With r2SCAN+rVV10, we obtain for LaY5Ir2O14 (No. 12) (remark: doubtful: it includes the strain energy of another functional's geometry) an energy relative to the composition-weighted average of La3IrO7 and Y3IrO7 in their Cmcm forms of -16.04 meV/atom.